* TaRh₅Al₄ (P4/mmm, #123): DFT-r2SCAN maximum ρλ over the transport axes 19.4 ×10⁻¹⁶ Ω m²
* SrCe₄S₈ (C2/m, #12): DFT-HSE06 calculated energy band gap 1.1 eV
* Ca₂Au₄InAl₃ (P4̄m2, #115): DFT-r2SCAN In NQCC (absolute value) 49.8 MHz, highest ν_NQR(In) 8.30 MHz
* YbPtZn (Pnma): DFT-r2SCAN Yb-5d N(E_F) per eV per Yb atom 0.41, Yb-4f N(E_F) per eV per Yb atom 0.93, Pt-5d N(E_F) per eV per Pt atom 0.16, Zn-3d N(E_F) per eV per Zn atom 0.007
* KCuCl₄ (P2₁/c, #14): r2SCAN+rVV10 ΔE_hull 28 meV/atom, cohesive energy 2.91 eV per atom, density ρ 2.72 g cm⁻³
* La2Pt (Cmc21): DFT-r2SCAN per-atom electron population of the occupied La(5d) states 2.2, centroid of the occupied La 5d PDOS (E_F = 0) -1.79 eV, per-atom electron population of the occupied La(4f) states 0.2, centroid of the occupied La 4f PDOS (E_F = 0) -1.98 eV, per-atom electron population of the occupied Pt(5d) states 8.9, centroid of the occupied Pt 5d PDOS (E_F = 0) -3.54 eV
* La₃Co₃Au (P2₁/m, #11): DFT-r2SCAN average Bader charge of La 1.16 e, average Bader charge of Co -0.60 e, average Bader charge of Au -1.68 e
* C₁₁H₁₉Cl₂NO₃RuS₂ (P1̄, #2): r2SCAN with spin–orbit coupling electronic band gap at the r2SCAN+SOC level 1.23 eV
* Au3Zn5 (Cmmm): DFT-r2SCAN unscreened Drude plasma frequency ħω_p 8.72 eV, lowest of the three principal unscreened plasma energies 8.25 eV, lowest plasmon energy ħω_pl 10.84 eV, −ε′/ε″ (633 nm) 1.4, solar absorptivity of the opaque material 17 %, visible light transmittance of a 10 nm film 22 %
* MgAg₃Sn (Cmcm, #63): DFT-r2SCAN Ag-4d N(E_F) per eV per Ag atom 0.042, Sn-5s N(E_F) per eV per Sn atom 0.059, Sn-5p N(E_F) per eV per Sn atom 0.60
* RbPtF6 (P-1): DFT-r2SCAN ΔE_hull 0.0 meV/atom, cohesive energy 3.40 eV per atom, density ρ 5.23 g cm⁻³, formation energy with SOC -1.983 eV per atom
* La2Y3ScTe6 (C2/m): r2SCAN+rVV10 width of the energy range where the principal components of Re ε differ in sign 0.00 eV, mean interband ε″ (800–2500 nm) 7.2